{"formula": "(001)-oriented Cr4SnS8 surface", "sg": "F-43m", "case": "10.0 Å thick", "xc": "LDA", "WF [eV]": 5.26}